Compound; Case; Method; Remark; Result
a-In-Ga-O (cation ratio In:Ga = 1:1); O atom (bonded to 1 In and 2 Ga at 1.81 to 2.24 Å), quenched, defect-free, sample ID 2; r2SCAN with semicore states; "such values missed their lab check; a learned potential made the glass"; quadrupole coupling C_Q of ¹⁷O 4.98 MHz
non-crystalline In–Ga–Zn oxide with [In]:[Ga]:[Zn] = 1:3:6; "O atom (bonded to 1 In, 1 Ga and 1 Zn; 2.82 Å from the defect) at an O vacancy holding one H (charge -1; as H on metal; the missing O was bonded to 1 In, 1 Ga and 1 Zn; nearest metals Ga at 2.1 Å, Zn at 2.3 Å, Zn at 3.1 Å, In at 3.4 Å and Zn at 3.5 Å)"; HSE06 on r2SCAN geometries; "such values missed their lab check; a learned potential made the glass; it may ionize in a larger cell; metals trap two of the electrons, and in HSE06 such forms are almost never as stable as charge +1"; quadrupole coupling C_Q of ¹⁷O 4.46 MHz
a-InGaZnO₄; "O atom (bonded to 2 In and 1 Ga; 2.82 Å from the defect) at an O vacancy holding one H (charge +1; as H on metal; the missing O was bonded to 2 Ga and 1 Zn; nearest metals Ga at 1.8 Å, Zn at 1.8 Å, Ga at 2.9 Å, Zn at 3.8 Å and Ga at 3.9 Å)"; HSE06 on r2SCAN geometries; "such values missed their lab check; a learned potential made the glass"; quadrupole coupling C_Q of ¹⁷O 5.00 MHz
a-Ga₂O₃; "O atom (bonded to 3 Ga; 3.53 Å from the defect) at interstitial H (charge -1; as a hydroxyl; nearest metals Ga at 2.4 Å, Ga at 2.7 Å, Ga at 2.8 Å, Ga at 2.9 Å and Ga at 3.1 Å)"; r²SCAN; "such values missed their lab check; a learned potential made the glass; metals trap two of the electrons, and in HSE06 such forms are almost never as stable as charge +1; the sign means little, as η is near 1"; "quadrupole coupling C_Q of ¹⁷O 4.49 MHz; field-gradient asymmetry η 0.97"